Simulation summary

With PBE, we obtain for the (001) face of Pt2Zn in I4/mmm a surface energy per unit area of 1.6 J/m².
With r2SCAN, we obtain for Pt6Pb2P in I4/mmm a density of 16.60 g/cm^3, a decomposition energy ΔEd (compound minus competing phases) of 23 meV atom⁻¹, an atomization energy per atom of 5.08 eV per atom and an electronic DOS g(EF) of 0.34 per eV per atom.
With r2SCAN+rVV10, we obtain for delafossite CuInO2 in R-3m a calculated electronic band gap of 0.7 eV.
With B3LYP-D3(BJ), we obtain for SiMe3(N(CC(F)(F)F)CC(F)(F)F), 225 °C a transition-state energy on oxide of 0.88 eV and an energy change for the reaction on oxide of -0.76 eV.
With a fit to the RPA's screening (on r2SCAN's bands), we obtain for SrCu2SiSe4 in Ama2 a screening parameter μ of 1.23 Å⁻¹.
With PBEsol, we obtain for HfO2: monoclinic HfO2 with 1 N, 1 Si and 1 H added, and 1 O removed, in charge state +2, structure 31a672 an energy relative to the initial configuration of -1.43 eV.
Calculations on YNbO4 in I4_1/amd with r2SCAN yield a formation energy per atom of -3.3 eV per atom.
Calculations on YScZr3Te in Cmcm with r2SCAN yield a density of 6.05 g/cm^3, a decomposition energy ΔEd (compound minus competing phases) of 50 meV atom⁻¹, an atomization energy per atom of 5.06 eV per atom and an electronic DOS g(EF) of 0.86 per eV per atom.